First-principles data

When a pair made of C substituting for O and a vacant O site in bromellite (BeO) (in the lowest form on its migration path) is calculated with GGA-PBEsol (remark: a rival form or path lies close; not checked against measurements), the lowest principal elastic dipole moment at charge -2 and E_F = E_v (positive sign: defect expands the lattice) is -0.6 eV, the intermediate principal double-force moment of the defect (elastic dipole, positive = expansive), charge -2, Fermi level at the top of the valence band is 13.5 eV and the maximum eigenvalue of the elastic dipole tensor P_ij for q = -2 and E_F = E_VBM (positive = expansive) is 16.0 eV. We ran binary-encounter-Bethe (BEB) theory on G0W0 levels//ωB97X-D3(BJ) on gaseous V(OH)4 (name: tetrahydroxovanadium) (remark: not checked against measurements) and found that its total cross section for ionization by electron impact at 70 eV is 11.7 Å², its total cross section for ionization by electron impact at 100 eV is 12.0 Å², its total cross section for ionization by electron impact at 200 eV is 10.4 Å², its total cross section for ionization by electron impact at 500 eV is 6.53 Å² and its total cross section for ionization by electron impact at 1000 eV is 4.08 Å².